Compound & System & Theory & Remark & Stable charge state q for E$_F$ anywhere in the In$_{0.5}$Ga$_{0.5}$As band gap [e] \\
\hline
V_O–Cl complex near the interface of Al$_2$O$_3$ with As-terminated In$_{0.5}$Ga$_{0.5}$As(001) & 1.0 Å into the amorphous Al$_2$O$_3$ from interface 1, the upper (001) face of In$_{0.5}$Ga$_{0.5}$As terminated in arsenic, against Al$_2$O$_3$ & r²SCAN & one site in one model; shallow levels aren't counted & 1 \\